First-principles data

Formula, Case, Functional, Remark, Result
the aqueous oxidation of the Ga-As bond of Ga(OH)2(H2O)-AsH2 (a cluster model of GaAs) by H2O2, "4 further explicit waters, etchant at 1 mol/L, multistep oxidation", ωB97M-V/SMD//B3LYP-D4, "this method missed its lab check; probably too high, as this functional overestimates saddles with a long O-O bond; includes the metal's uptake of water; the metal may hold too few waters", "electronic energy of the first transition state relative to the separated reactants (As-O forms, O-O breaks and 2 H transfers) 46.6 kJ/mol"
"aqueous cleavage of the Si-O bond of SiH-O at a corner of the cage Si4O6, whose other corners bear H (a cluster model of hydrogen silsesquioxane) by F⁻", "3 added explicit waters, c(etchant) = 1 mol/L, along the associative path", ωB97M-V/SMD//B3LYP-D4, "this method missed its lab check; no saddle was found, so a constrained structure stands in for it", "ΔE‡_el (separated reactants → TS1, Si-F bond formation) -24.3 kJ/mol"
aqueous cleavage of the Ge-F bond of [GeF5-F]²⁻ by OH⁻, "dissociative reaction path, 1 M etchant, 3 added explicit waters", ωB97M-V/SMD//B3LYP-D4, "this method missed its lab check; no saddle was found, so a constrained structure stands in for it; continuum solvation is poor at so high a charge", electronic energy of the first transition state relative to the separated reactants (Ge-F breaks) 79.7 kJ/mol; electronic energy of the second transition state relative to the separated reactants (Ge-O forms and H transfer) 84.1 kJ/mol
Si–N bond rupture upon H₃PO₄ attack on the silicon nitride model compound Si(NHSiH₃)₂(OH)-NHSiH₃ in aqueous media, "3 added explicit waters, c(etchant) = 1 mol/L, along the associative path", ωB97M-V/SMD//B3LYP-D4, this method missed its lab check; the vibrations don't confirm a saddle, "ΔE‡_el (separated reactants → TS1, Si-O bond formation) -38.7 kJ/mol"
oxidation of the germanium model compound GeF₃–GeH₃ at its Ge–Ge bond by the HO₂⁻ anion in water, "extra explicit H2O: 3, etchant: 1 mol/L, reaction type: multistep oxidation", ωB97M-V/SMD//B3LYP-D4, "this method missed its lab check; no saddle was found, so a constrained structure stands in for it", "ΔE‡_el (separated reactants → TS1, Ge-O bond formation) -26.8 kJ/mol"
aqueous reaction in which F⁻ breaks the Ge-Ge bond of the Ge model cluster Ge(GeH₃)F₂-GeH₃, "3 added explicit waters, c(etchant) = 1 mol/L, along the associative path", ωB97M-V/SMD//B3LYP-D4, "this method missed its lab check; no saddle was found, so a constrained structure stands in for it", "ΔE‡_el (separated reactants → TS1, Ge-F bond formation) -31.7 kJ/mol"
"aqueous cleavage of the Sn-O bond of Sn(OH)3-OIn(OH)2(H2O) (a cluster model of an oxide of In, Ga, Zn or Sn, such as IGZO or ITO) by oxalic acid", "3 extra explicit H2O, [etchant] = 1 M, incoming ligand coordinates to the metal first", ωB97M-V/SMD//B3LYP-D4, "this method missed its lab check; the vibrations don't confirm a saddle; includes the metal's uptake of water; the metal may hold too few waters; forms with a further bridge, which can be much lower, were left out", "ΔE‡_el (separated reactants → TS1, Sn-O bond formation) -87.5 kJ/mol"
reaction in which HO₂⁻ in water oxidizes the silicon–silicon bond of the Si model cluster SiF₃-SiH₃, "extra explicit H2O: 3, etchant: 1 mol/L, reaction type: multistep oxidation", ωB97M-V/SMD//B3LYP-D4, "this method missed its lab check; no saddle was found, so a constrained structure stands in for it", "ΔE‡_el (separated reactants → TS1, Si-O bond formation) -22.7 kJ/mol"